Computed values

According to r²SCAN, a sheet of TaSnTe4 in P2/m (2 layers) has an electron work function of 5.16 eV.